1. O vacancy near the interface of SiO2 on Si3N4 (model 2), layer: amorphous SiO2, distance from interface 1: 2.2 Å, bonded atoms: 2 Si: HSE06 hybrid DFT (remark: one site in one model; one charge is only metastable; this method missed its lab check; includes rebonding) vertical level above valence band of amorphous Si3N4 (charge +1 to 0) 2.80 eV, relaxation energy after the vertical transition (charge +1 to 0) 2.88 eV, mass-weighted displacement ΔQ between the charge states (+1/0) 6.3 amu^½ Å